Computed values

- PdSnTe (No. 216): DFT (PBEsol) (remark: without LO-TO splitting) top zone-centre optical mode 116 cm-1
- full-Heusler TaFe2Al (Fm-3m), at 4 GPa: r2SCAN meta-GGA (remark: without LO-TO splitting) top zone-centre optical mode 358 cm-1
- Rb4Br2IClF4 (No. 38): DFT (PBEsol) (remark: without LO-TO splitting) top zone-centre optical mode 341 cm-1
- MgZnTe2 (No. 115), +1.2% uniaxial strain along [001]: DFT (PBEsol) (remark: without LO-TO splitting) top zone-centre optical mode 274 cm-1
- Zr2AgSi (No. 123): DFT (PBEsol) (remark: without LO-TO splitting) top zone-centre optical mode 348 cm-1
- ZrNbSe4 (No. 10): rVV10 (remark: without LO-TO splitting) top zone-centre optical mode 262 cm-1
- HfTiNS (No. 164): MACE-MPA-0 (machine-learned potential) (remark: without LO-TO splitting) top zone-centre optical mode 451 cm-1
- InAl3P2SbAs (No. 38), at 6 GPa: SG4 (remark: without LO-TO splitting) top zone-centre optical mode 445 cm-1